Calculated properties

AuAs in Imma, #74 by PBEsol -> volume 19.7 Å³ per atom